We ran r²SCAN on BaBiCsF6 [P21/m] (metal: Li, role: cathode) and found that its average discharge voltage to a 1.5 V cutoff vs. Li metal is 2.47 V, its gravimetric Li capacity (1.5 V lower cut-off) is 181 mAh/g and its ΔV/V (Li half-cell, discharged to 1.5 V) is 18 %.